Simulation summary

[HSE06] As2Se3 [C2/m], interstitial K (remark: this charge state isn't settled): distance from the K atom to its nearest neighbour, Se (charge +1) = 2.94 Å
[HSE06] zinc-blende ZnSe [F-43m], K on Zn's site: distance from the K atom to its nearest neighbour, Se (charge +1) = 3.07 Å, displacement of the K atom from the lattice site (charge +1) = 1.22 Å, distance from the K atom to its nearest neighbour, Se (charge 0) = 2.85 Å, displacement of the K atom from the lattice site (charge 0) = 1.04 Å